Within r2SCAN, CaCrO4 [I41/a] is found to have a Bader volume averaged over Ca sites of 11.8 Å³, a Bader volume averaged over Cr sites of 6.6 Å³ and a Bader volume averaged over O sites of 13.9 Å³.

ScZr2Sn [Cmcm] was studied in r2SCAN, where its Bader volume averaged over Sc sites equals 13.8 Å³, its Bader volume averaged over Zr sites equals 21.4 Å³ and its Bader volume averaged over Sn sites equals 38.8 Å³.

Y₂InN [R3̄m, rhombohedral] was studied in r2SCAN, where its Bader volume averaged over Y sites equals 15.9 Å³, its Bader volume averaged over In sites equals 36.0 Å³ and its Bader volume averaged over N sites equals 16.7 Å³.

MgNi [Pm3̄m, cubic] was studied in r2SCAN, where its Bader volume averaged over Mg sites equals 5.3 Å³ and its Bader volume averaged over Ni sites equals 22.1 Å³.

Within r2SCAN, La₂U₂S₉ [Pmma, orthorhombic] is found to have a Bader volume averaged over La sites of 20.1 Å³, a Bader volume averaged over U sites of 17.9 Å³ and a Bader volume averaged over S sites of 22.6 Å³.

Ti2V4Ga3C3 [C2/c] was studied in r2SCAN, where its Bader volume averaged over Ti sites equals 9.4 Å³, its Bader volume averaged over V sites equals 9.6 Å³, its Bader volume averaged over Ga sites equals 18.8 Å³ and its Bader volume averaged over C sites equals 11.2 Å³.

Within r2SCAN, La₃Ni₉Si₂ [Immm, orthorhombic] is found to have a Bader volume averaged over La sites of 21.4 Å³, a Bader volume averaged over Ni sites of 14.5 Å³ and a Bader volume averaged over Si sites of 15.0 Å³.

Within r2SCAN, ScInTeO₆ [P3̄1c, trigonal] is found to have a Bader volume averaged over Sc sites of 8.3 Å³, a Bader volume averaged over In sites of 12.0 Å³, a Bader volume averaged over Te sites of 8.4 Å³ and a Bader volume averaged over O sites of 13.3 Å³.

Within r2SCAN, La8RuAg2C [P-1] is found to have a Bader volume averaged over La sites of 31.2 Å³, a Bader volume averaged over Ru sites of 30.4 Å³, a Bader volume averaged over Ag sites of 35.8 Å³ and a Bader volume averaged over C sites of 18.5 Å³.

SrAgP [I4₁md, tetragonal] was studied in r2SCAN, where its Bader volume averaged over Sr sites equals 19.2 Å³, its Bader volume averaged over Ag sites equals 23.7 Å³ and its Bader volume averaged over P sites equals 28.1 Å³.

Within r2SCAN, YHfRh [Imma] is found to have a Bader volume averaged over Y sites of 16.6 Å³, a Bader volume averaged over Hf sites of 20.0 Å³ and a Bader volume averaged over Rh sites of 27.0 Å³.

Within r2SCAN, Ni7AlSn2As2 [I4/mmm] is found to have a Bader volume averaged over Ni sites of 13.3 Å³, a Bader volume averaged over Al sites of 5.1 Å³, a Bader volume averaged over Sn sites of 20.9 Å³ and a Bader volume averaged over As sites of 20.4 Å³.

Within r2SCAN, K₄AmO₄ [C2/m, monoclinic] is found to have a Bader volume averaged over K sites of 20.9 Å³, a Bader volume averaged over Am sites of 16.9 Å³ and a Bader volume averaged over O sites of 17.2 Å³.

Within r2SCAN+rVV10, KAgCu₂Te₂ [C2/m, monoclinic] is found to have a Bader volume averaged over K sites of 22.0 Å³, a Bader volume averaged over Ag sites of 20.5 Å³, a Bader volume averaged over Cu sites of 13.6 Å³ and a Bader volume averaged over Te sites of 37.5 Å³.

HfCu₂ [I4/mmm, tetragonal] was studied in r2SCAN, where its Bader volume averaged over Hf sites equals 14.4 Å³ and its Bader volume averaged over Cu sites equals 15.1 Å³.

FrRbNaSb [P-3m1] was studied in r2SCAN+rVV10, where its Bader volume averaged over Fr sites equals 49.2 Å³, its Bader volume averaged over Rb sites equals 33.7 Å³, its Bader volume averaged over Na sites equals 14.3 Å³ and its Bader volume averaged over Sb sites equals 75.2 Å³.

WTcIr₂ [Cmcm, orthorhombic] was studied in r2SCAN, where its Bader volume averaged over W sites equals 12.6 Å³, its Bader volume averaged over Tc sites equals 13.0 Å³ and its Bader volume averaged over Ir sites equals 16.1 Å³.

Th2Zn17 [R-3m] was studied in r2SCAN, where its Bader volume averaged over Th sites equals 23.6 Å³ and its Bader volume averaged over Zn sites equals 15.0 Å³.

Within r2SCAN, HfMnIr₂ [Pmmm, orthorhombic] is found to have a Bader volume averaged over Hf sites of 11.7 Å³, a Bader volume averaged over Mn sites of 10.3 Å³ and a Bader volume averaged over Ir sites of 20.5 Å³.

Within r2SCAN, CaPtAl₄ [Cmcm, orthorhombic] is found to have a Bader volume averaged over Ca sites of 13.5 Å³, a Bader volume averaged over Pt sites of 37.1 Å³ and a Bader volume averaged over Al sites of 15.4 Å³.

Mo₄P₃ [Pnma, orthorhombic] was studied in r2SCAN, where its Bader volume averaged over Mo sites equals 13.7 Å³ and its Bader volume averaged over P sites equals 15.2 Å³.

Within r2SCAN, SrMg₂Ag₂ [I4/mmm, tetragonal] is found to have a Bader volume averaged over Sr sites of 22.1 Å³, a Bader volume averaged over Mg sites of 11.0 Å³ and a Bader volume averaged over Ag sites of 40.9 Å³.

TaAsO₄ [Pnna, orthorhombic] was studied in r2SCAN, where its Bader volume averaged over Ta sites equals 9.0 Å³, its Bader volume averaged over As sites equals 15.8 Å³ and its Bader volume averaged over O sites equals 13.8 Å³.

Within r2SCAN, CuPO₄ [I4̄, tetragonal] is found to have a Bader volume averaged over Cu sites of 11.1 Å³, a Bader volume averaged over P sites of 2.8 Å³ and a Bader volume averaged over O sites of 14.3 Å³.